Simulation summary

Q: What does r2SCAN meta-GGA give for Fe5Ge3Mn (P-31m)?
A: The formation enthalpy is 0.01 eV per atom.

Q: What does r2SCAN meta-GGA give for a neutral vacancy on the N sublattice (VN) in FeNNa (P63mc)?
A: The net magnetic moment of the vacancy supercell relative to the pristine supercell is 1 Bohr magnetons.

Q: What does r2SCAN+rVV10 give for ordered K0.5Li1.5Al2Se3 (C2/m)?
A: The D_calc is 3.35 g cm⁻³, the E_hull (compound itself excluded from the hull) is 63 meV per atom and the cohesive energy (E_coh) is 3.76 eV per atom.

Q: What does r2SCAN meta-GGA give for Hf2Ni3Rh3 (Pmmm)?
A: The V/N is 13.9 A^3/atom.